With r2SCAN+rVV10, we obtain for one molecule of CO on a suspended single-layer h-BN nanosheet with a V6 pore (one hexagon removed) whose 6 edge atoms are each decorated with one H (in its physisorption well on the way out) a minimum O(molecule)–H(membrane) separation of 3.00 Å, a O-C bond length in the molecule of 1.136 Å, a maximum atomic displacement in the sheet of 0.36 Å and a total spin moment Ms of 0.00 μ_B.